First-principles data

Task: estimate the HSE06 result for Ca2CuZn2Sb3 (P63/mmc).
Answer: theoretical band gap 0.3 eV

Task: estimate the r2SCAN result for Ca6Pd3Cu (P21/m).
Answer: theoretical band gap 0.0 eV

Q: What does HSE06 give for Cu2CoTi3(PO4)6 (#1)?
A: The theoretical band gap is 0.7 eV.

Task: estimate the r2SCAN result for ScCrPoO6 (#163).
Answer: theoretical band gap 0.5 eV